Computed values

compound & space group & case & method & result \\
\hline
tetragonal B$_{2}$PN & P$\bar{4}$m2 & - & GGA-PBE & CBM effective mass 0.29 m0 \\
Ba2SnTiO6 & Amm2 & - & GGA-PBEsol & distance from Sn to its farthest first-shell neighbor 2.082 Å \\
hexagonal TiC & P6$_{3}$mc & - & RPBE & N(E) within ~0.2 eV of E$_{F}$ 0.121 states/eV per atom \\
Li2PdP2O7 & Imma & - & GGA-PBE & CBM effective mass 3.44 m0 \\
tetragonal PbTi$_{2}$SnO$_{6}$ & P4/mmm & pressure: 6 GPa & GGA-PBE & calculated band gap 1.2 eV \\
SrHF & F-43m & -1.5% biaxial strain in the (001) plane & GGA-PBEsol & E$_{strain}$ 2.844 meV/atom; average in-plane stress (tensile positive) -1.671 GPa \\
orthorhombic WMn & Cmmm & - & GGA-PBEsol & net magnetization 0.7 μ_B/atom \\
trigonal Ni$_{2}$CuSn & P3m1 & - & MACE-MPA-0 (machine-learned potential) & second-order elastic constant C$_{11}$ 234.6 GPa; second-order elastic constant C$_{12}$ 121.7 GPa; second-order elastic constant C$_{13}$ 87.46 GPa; second-order elastic constant C$_{33}$ 263.0 GPa; second-order elastic constant C$_{44}$ 24.51 GPa \\